Calculated properties

[r²SCAN] ScHf2N3 in P-3m1, C_i (remark: with one N atom pushed out of its site): C–host binding energy for a single guest atom = -4.17 eV, change in cell volume induced by one extra carbon atom = 12.0 Å^3